Calculations on solid Ge2H6S (SMILES [GeH3][S][GeH3]) (molecular crystal, space group Pbcn, 8 formula units per primitive cell, hypothetical packing copied from the Si analogue) with rev-vdW-DF2 (remark: this method missed its lab check on differences between like compounds; this functional's sublimation energies depend on the pseudopotentials) yield a sublimation energy excluding zero-point and thermal contributions of 57.5 kJ/mol, a sublimation enthalpy ΔH$_{sub}$ at 298 K of 52.3 kJ/mol, a cohesive energy of the crystal relative to unrelaxed molecules of 59.7 kJ/mol and a ΔE$_{relax}$ (isolated molecule, crystal geometry → optimized geometry) of -2.2 kJ/mol.
Calculations on the sublimation Ga3(C6H14Sb)3(Me)6(s) → Ga3(C6H14Sb)3(Me)6(g) (C6H14Sb has SMILES C[CH](C)[Sb-][CH](C)C) (molecular crystal, sp. gr. P21/c, Z(primitive) = 4) with r2SCAN-D4//rev-vdW-DF2 (remark: the same calculation in rev-vdW-DF2 missed its lab check on differences between like compounds) yield a sublimation energy excluding zero-point and thermal contributions of 142.7 kJ/mol, a Δ$_{sub}$H at 298 K (approximated by static Δ$_{sub}$E − 2RT) of 137.7 kJ/mol and a DFT-D4 dispersion term in the electronic sublimation energy of 107.2 kJ/mol.
Calculations on solid In(C5H10NOS)(Et)2 (C5H10NOS has SMILES CCN(CC)C(=O)[S-]) (molecules joined by long bonds, space group P21/c, 4 formula units per primitive cell) with r2SCAN+rVV10//rev-vdW-DF2 (remark: the same calculation in rev-vdW-DF2 missed its lab check on differences between like compounds) yield a sublimation energy excluding zero-point and thermal contributions of 139.0 kJ/mol and a sublimation enthalpy ΔH$_{sub}$ at 298 K of 134.6 kJ/mol.
With r2SCAN+rVV10//rev-vdW-DF2, we obtain for solid Ba(C13H22N)2 (C13H22N has SMILES Cc1c(C)c(CCN(C)C)[c-](C)c1C) (molecular crystal, sp. gr. R$\bar{3}$c, Z(primitive) = 6) (remark: the same calculation in rev-vdW-DF2 missed its lab check on differences between like compounds) a sublimation energy excluding zero-point and thermal contributions of 170.1 kJ/mol and a Δ$_{sub}$H at 298 K (approximated by static Δ$_{sub}$E − 2RT) of 165.2 kJ/mol.
With r2SCAN+rVV10//rev-vdW-DF2, we obtain for solid Al2(C8H20N3)H5 (C8H20N3 has SMILES CN(C)CC[N-]CCN(C)C) (molecular crystal, space group P212121, 4 formula units per primitive cell) (remark: the same calculation in rev-vdW-DF2 missed its lab check on differences between like compounds) a sublimation energy excluding zero-point and thermal contributions of 117.3 kJ/mol and a Δ$_{sub}$H at 298 K (approximated by static Δ$_{sub}$E − 2RT) of 112.3 kJ/mol.
Calculations on solid C6H16F4N2Si (SMILES C[N+]1(C)CC[N+](C)(C)[Si-2]1(F)(F)(F)F) (molecular crystal, space group P21, 2 formula units per primitive cell) with rev-vdW-DF2 (remark: this method missed its lab check on differences between like compounds; this functional's sublimation energies depend on the pseudopotentials) yield a sublimation energy excluding zero-point and thermal contributions of 129.1 kJ/mol, a sublimation enthalpy ΔH$_{sub}$ at 298 K of 122.5 kJ/mol, a cohesive energy of the crystal relative to unrelaxed molecules of 142.3 kJ/mol and a ΔE$_{relax}$ (isolated molecule, crystal geometry → optimized geometry) of -13.2 kJ/mol.
Calculations on solid Ga(hmds)(C7H13N)H2 (C7H13N has SMILES C1CN2CCC1CC2) (molecular crystal, space group P21/c, 4 formula units per primitive cell) with r2SCAN+rVV10//rev-vdW-DF2 (remark: the same calculation in rev-vdW-DF2 missed its lab check on differences between like compounds) yield a sublimation energy excluding zero-point and thermal contributions of 129.5 kJ/mol and a Δ$_{sub}$H at 298 K (approximated by static Δ$_{sub}$E − 2RT) of 124.6 kJ/mol.
Calculations on solid Sn(C7H11N2)2 (C7H11N2 has SMILES CN(C)Cc1ccc[n-]1) (molecular crystal, sp. gr. P21/c, Z(primitive) = 4) with r2SCAN-D4//rev-vdW-DF2 (remark: the same calculation in rev-vdW-DF2 missed its lab check on differences between like compounds) yield a sublimation energy excluding zero-point and thermal contributions of 121.6 kJ/mol, a Δ$_{sub}$H at 298 K (approximated by static Δ$_{sub}$E − 2RT) of 116.6 kJ/mol and a DFT-D4 dispersion term in the electronic sublimation energy of 71.9 kJ/mol.
Calculations on solid Ru(C5F5)(C5H5) (C5F5 has SMILES Fc1c(F)c(F)[c-](F)c1F) (molecular solid, P21/m, 2 f.u. per primitive cell, assumed isostructural with the iron analogue) with rev-vdW-DF2 (remark: this method missed its lab check on differences between like compounds; this functional's sublimation energies depend on the pseudopotentials) yield a sublimation energy excluding zero-point and thermal contributions of 84.1 kJ/mol, a sublimation enthalpy ΔH$_{sub}$ at 298 K of 78.4 kJ/mol, a cohesive energy of the crystal relative to unrelaxed molecules of 84.6 kJ/mol and a ΔE$_{relax}$ (isolated molecule, crystal geometry → optimized geometry) of -0.5 kJ/mol.
With rev-vdW-DF2, we obtain for solid Mo(iPr-amd)(C5Me5)(NtBu) (molecular crystal, P212121, Z = 4 (primitive cell)) (remark: this method missed its lab check on differences between like compounds; this functional's sublimation energies depend on the pseudopotentials) a sublimation energy excluding zero-point and thermal contributions of 132.4 kJ/mol, a Δ$_{sub}$H at 298 K (approximated by static Δ$_{sub}$E − 2RT) of 127.4 kJ/mol, a cohesive energy of the crystal relative to unrelaxed molecules of 136.1 kJ/mol and a ΔE$_{relax}$ (isolated molecule, crystal geometry → optimized geometry) of -3.7 kJ/mol.
Calculations on solid Cu(thd)2 (molecular crystal, sp. gr. P21/c, Z(primitive) = 2) with r2SCAN-D4//rev-vdW-DF2 (remark: the same calculation in rev-vdW-DF2 missed its lab check on differences between like compounds) yield a sublimation energy excluding zero-point and thermal contributions of 135.2 kJ/mol, a sublimation enthalpy ΔH$_{sub}$ at 298 K of 131.9 kJ/mol and a DFT-D4 dispersion term in the electronic sublimation energy of 90.7 kJ/mol.
Calculations on solid SiCl4 (molecular crystal, space group P21/c, 4 formula units per primitive cell, hypothetical packing copied from the Ge analogue) with rev-vdW-DF2 (remark: this method missed its lab check on differences between like compounds; this functional's sublimation energies depend on the pseudopotentials) yield a sublimation energy excluding zero-point and thermal contributions of 50.1 kJ/mol, a sublimation enthalpy ΔH$_{sub}$ at 298 K of 45.2 kJ/mol, a cohesive energy of the crystal relative to unrelaxed molecules of 50.2 kJ/mol and a ΔE$_{relax}$ (isolated molecule, crystal geometry → optimized geometry) of 0.0 kJ/mol.
With PBE0-D4//rev-vdW-DF2, we obtain for solid Ga(C3H9Sb)Cl3 (C3H9Sb has SMILES [CH3][Sb]([CH3])[CH3]) (molecular crystal, orthorhombic, sp. gr. Pnma, 4 f.u. per unit cell) (remark: the same calculation in rev-vdW-DF2 missed its lab check on differences between like compounds) a sublimation energy excluding zero-point and thermal contributions of 131.1 kJ/mol, a sublimation enthalpy ΔH$_{sub}$ at 298 K of 125.0 kJ/mol and a DFT-D4 dispersion term in the electronic sublimation energy of 96.7 kJ/mol.
With PBE0-D4//rev-vdW-DF2, we obtain for the sublimation Ga2(NEt2)2H4(s) → Ga2(NEt2)2H4(g) (molecular solid, P21/c, 2 f.u. per primitive cell, assumed isostructural with the aluminum analogue) (remark: the same calculation in rev-vdW-DF2 missed its lab check on differences between like compounds) a sublimation energy excluding zero-point and thermal contributions of 89.9 kJ/mol, a Δ$_{sub}$H at 298 K (approximated by static Δ$_{sub}$E − 2RT) of 84.9 kJ/mol and a DFT-D4 dispersion term in the electronic sublimation energy of 92.7 kJ/mol.
Calculations on solid Rh(C6H8)(C5H4Me) (C6H8 has SMILES C1=CCCC=C1) (molecular solid, P21/c, 4 f.u. per primitive cell, assumed isostructural with the iridium analogue) with rev-vdW-DF2 (remark: this method missed its lab check on differences between like compounds; this functional's sublimation energies depend on the pseudopotentials) yield a sublimation energy excluding zero-point and thermal contributions of 99.1 kJ/mol, a Δ$_{sub}$H at 298 K (approximated by static Δ$_{sub}$E − 2RT) of 94.1 kJ/mol, a cohesive energy of the crystal relative to unrelaxed molecules of 99.9 kJ/mol and a ΔE$_{relax}$ (isolated molecule, crystal geometry → optimized geometry) of -0.8 kJ/mol.
Calculations on the sublimation In3(C2H6Sb)3(Me)6(s) → In3(C2H6Sb)3(Me)6(g) (C2H6Sb has SMILES [CH3][Sb-][CH3]) (molecular crystal, sp. gr. P21/c, Z(primitive) = 4) with r2SCAN+rVV10//rev-vdW-DF2 (remark: the same calculation in rev-vdW-DF2 missed its lab check on differences between like compounds) yield a sublimation energy excluding zero-point and thermal contributions of 165.1 kJ/mol and a sublimation enthalpy ΔH$_{sub}$ at 298 K of 161.0 kJ/mol.
With r2SCAN+rVV10//rev-vdW-DF2, we obtain for solid In(C9H15N2)(Me)2 (C9H15N2 has SMILES CC(C)(C)NCc1ccc[n-]1) (molecular solid, P21/c, 4 f.u. per primitive cell, assumed isostructural with the aluminum analogue) (remark: the same calculation in rev-vdW-DF2 missed its lab check on differences between like compounds; the real compound may be bridged, and far less volatile) a sublimation energy excluding zero-point and thermal contributions of 121.5 kJ/mol and a Δ$_{sub}$H at 298 K (approximated by static Δ$_{sub}$E − 2RT) of 116.5 kJ/mol.
With PBE0-D4//rev-vdW-DF2, we obtain for the sublimation 1/2 Sn2(OiPr)2Cl2(s) → SnC3ClH7O(g) (molecular crystal, sp. gr. P21/c, Z(primitive) = 2) (remark: the same calculation in rev-vdW-DF2 missed its lab check on differences between like compounds; the molecule's bonding changes as it leaves the crystal) a sublimation energy excluding zero-point and thermal contributions of 156.3 kJ/mol and a sublimation enthalpy ΔH$_{sub}$ at 298 K of 151.3 kJ/mol.
Calculations on solid Ni(C8H17N4)2 (C8H17N4 has SMILES CN(C)N=CC=N[N-]C(C)(C)C) (molecular crystal, sp. gr. P$\bar{1}$, Z(primitive) = 2) with PBE0-D4//rev-vdW-DF2 (remark: the same calculation in rev-vdW-DF2 missed its lab check on differences between like compounds) yield a sublimation energy excluding zero-point and thermal contributions of 116.1 kJ/mol, a Δ$_{sub}$H at 298 K (approximated by static Δ$_{sub}$E − 2RT) of 111.2 kJ/mol and a DFT-D4 dispersion term in the electronic sublimation energy of 130.8 kJ/mol.
Calculations on the process 1/2 Mn2(CO)10 (solid) → MnC5O5 (gas) (crystalline molecular solid, C2/c symmetry, primitive-cell Z = 2) with rev-vdW-DF2 (remark: this method missed its lab check on differences between like compounds; this functional's sublimation energies depend on the pseudopotentials) yield a sublimation energy excluding zero-point and thermal contributions of 127.9 kJ/mol and a sublimation enthalpy ΔH$_{sub}$ at 298 K of 121.5 kJ/mol.
Calculations on the sublimation 1/2 Al2(mmp)2Cl4(s) → AlC5Cl2H11O2(g) (molecular solid, P21/c, 2 f.u. per primitive cell, assumed isostructural with the gallium analogue) with r2SCAN+rVV10//rev-vdW-DF2 (remark: the same calculation in rev-vdW-DF2 missed its lab check on differences between like compounds) yield a sublimation energy excluding zero-point and thermal contributions of 186.2 kJ/mol and a Δ$_{sub}$H at 298 K (approximated by static Δ$_{sub}$E − 2RT) of 181.2 kJ/mol.
With r2SCAN-D4//rev-vdW-DF2, we obtain for solid In(C11H24N3)3 (C11H24N3 has SMILES CCN(CC)C(=NC(C)C)[N-]C(C)C) (molecular crystal, space group C2/c, 2 formula units per primitive cell) (remark: the same calculation in rev-vdW-DF2 missed its lab check on differences between like compounds) a sublimation energy excluding zero-point and thermal contributions of 142.4 kJ/mol, a Δ$_{sub}$H at 298 K (approximated by static Δ$_{sub}$E − 2RT) of 137.5 kJ/mol and a DFT-D4 dispersion term in the electronic sublimation energy of 108.3 kJ/mol.
With r2SCAN-D4//rev-vdW-DF2, we obtain for solid Al(PEt3)Cl3 (molecular solid, P21/c, 4 f.u. per primitive cell, assumed isostructural with the gallium analogue) (remark: the same calculation in rev-vdW-DF2 missed its lab check on differences between like compounds) a sublimation energy excluding zero-point and thermal contributions of 102.6 kJ/mol, a Δ$_{sub}$H at 298 K (approximated by static Δ$_{sub}$E − 2RT) of 97.6 kJ/mol and a DFT-D4 dispersion term in the electronic sublimation energy of 49.8 kJ/mol.
Calculations on solid Nb(dmamp)2(NtBu)Cl (molecular solid, P21/c, 4 f.u. per primitive cell, assumed isostructural with the tantalum analogue) with PBE0-D4//rev-vdW-DF2 (remark: the same calculation in rev-vdW-DF2 missed its lab check on differences between like compounds) yield a sublimation energy excluding zero-point and thermal contributions of 101.7 kJ/mol, a Δ$_{sub}$H at 298 K (approximated by static Δ$_{sub}$E − 2RT) of 96.8 kJ/mol and a DFT-D4 dispersion term in the electronic sublimation energy of 115.1 kJ/mol.